Calculated properties

compound & case & theory & remark & result \\
\hline
bare Ru(0001) surface & reaction [C6H8]H* + RuO4 → [C6H8]ORuO2(OH)* at a full inhibitor layer of 1-hexyne (bound by BuCCH → C6H9* + ½ H2; 6.3 per nm²), 1.57 nm² surface unit cell & rev-vdW-DF2//r2SCAN+rVV10 & not checked against measurements; an unconfirmed saddle & TS energy relative to separated reactants 0.51 eV \\
bare TiN(100) & reaction [CH2O3S]H* + RuO4 → [CH2O3S]ORuO2(OH)* at a full inhibitor layer of methanesulfonic acid (bound by MeSO3H → CH3SO3* + ½ H2; 5.6 per nm²), 1.78 nm² cell & optB88-vdW//r2SCAN+rVV10 & not checked against measurements; an unconfirmed saddle; its electronic state is in doubt & TS energy relative to separated reactants 0.89 eV \\
a-HfO$_{2}$ (6.7 OH/nm²) & reaction [C6H6N]* + HfCp(OMe)3 → OMe* + [C6H6N]Hf(C5H5)(OMe)2 (HfCp(OMe)3 = (cyclopentadienyl)trimethoxohafnium) at a full inhibitor layer of aniline (bound by aniline + OH* → C6H6N* + H2O; 4.2 per nm²), 1.19 nm² surface unit cell & HSE06-D3(BJ)//r2SCAN+rVV10 & not checked against measurements; one patch of a glass that a learned potential made & TS energy relative to separated reactants 1.08 eV; reaction barrier from the adsorbed state 1.81 eV; energy change of reaction from isolated reactants to adsorbed products -0.82 eV; E(separated products) − E(separated reactants) 0.03 eV \\
a-SiO$_{2}$ (4.1 OH/nm²) & reaction O-[C4H12NSi]* + Mo(NMe2)4 → O-Mo(NMe2)3* + [C4H12NSi]NMe2 (Mo(NMe2)4 = tetrakis(dimethylamido)molybdenum) at a full inhibitor layer of bis(dimethylamino)dimethylsilane (bound by SiMe2(NMe2)2 + H* → SiC4H12N* + C2H7N; 2.1 per nm²), less one molecule per cell,, 1.45 nm² surface unit cell & rev-vdW-DF2//r2SCAN+rVV10 & not checked against measurements; an unconfirmed saddle; one patch of a glass that a learned potential made; the reference layer relaxed to a lower form; the slab has a lower form & TS energy relative to separated reactants 1.46 eV; reaction barrier from the adsorbed state 2.11 eV \\
W(110), with half a layer of O in threefold hollows (2×1) & reaction Hf(NMe2)4 → Hf(NMe2)3* + NMe2* (Hf(NMe2)4 = tetrakis(dimethylamido)hafnium) at a full inhibitor layer of aniline (bound by aniline → C6H6N* + ½ H2; 3.5 per nm²), 1.70 nm² cell & rev-vdW-DF2//r2SCAN+rVV10 & not checked against measurements; from a constrained structure, not a true saddle; the inhibitors move aside, over an unknown barrier & TS energy relative to separated reactants 1.97 eV; reaction barrier from the adsorbed state 2.50 eV \\
bare Cu(110) surface & reaction Ru(tmm)(CO)3 → C7H5O3Ru* + H* (by C-H scission; Ru(tmm)(CO)3 = tricarbonyl(trimethylenemethane)ruthenium), 1.08 nm² surface unit cell & rev-vdW-DF2//r2SCAN+rVV10 & r2SCAN+rVV10 missed its lab check on barriers; a higher saddle may lie on the way & TS energy relative to separated reactants -0.98 eV \\
molybdenum (110) surface with an ordered (2×1) oxygen adlayer in three-fold hollows at half-monolayer coverage & reaction [C6H6N]* + MoO2Cl2 → Cl* + [C6H6N]MoO2Cl at a full inhibitor layer of aniline (bound by aniline → C6H6N* + ½ H2; 3.9 per nm²), 1.82 nm² surface unit cell & r2SCAN+rVV10 & not checked against measurements; from a constrained structure, not a true saddle & TS energy relative to separated reactants 0.92 eV; reaction barrier from the adsorbed state 1.48 eV \\
amorphous Si$_{2}$N$_{2}$O substrate exposing 1.7 NH$_{2}$, 3.4 OH and 3.4 NH sites per square nanometer & reaction N-H* + Ru(EtCp)2 → N-Ru(EtCp)* + EtCpH (Ru(EtCp)2 = bis(ethylcyclopentadienyl)ruthenium) at a full inhibitor layer of (dimethylamino)trimethylsilane (bound by SiMe3(NMe2) + H* → SiC3H9* + C2H7N; 2.5 per nm²), 1.18 nm² surface unit cell & ωB97M-V//r2SCAN+rVV10 & not checked against measurements; a higher saddle may lie on the way; from a constrained structure, not a true saddle; its edge-sharing tetrahedra may be unusually reactive; one patch of a glass that a learned potential made; the slab has a lower form & TS energy relative to separated reactants 2.85 eV; reaction barrier from the adsorbed state 3.63 eV; inhibitor-induced shift in transition-state energy (inhibited minus uninhibited surface, each at its best site) 1.25 eV \\